Calculated properties

monoclinic ZrO₂ [#14], defect pair of Zr-site Ta and an interstitial H atom (Ta_Zr–Hᵢ), charge +1, spin 1/2, about C1 symmetry, nucleus: Zr with 7 O at 2.05 to 2.25 Å, 3.4 Å from the atom with the most spin by PBEsol on HSE06 geometries (remark: not checked against measurements; this charge is never the stable one) => quadrupole coupling eQVzz/h of ⁹¹Zr -26.2 MHz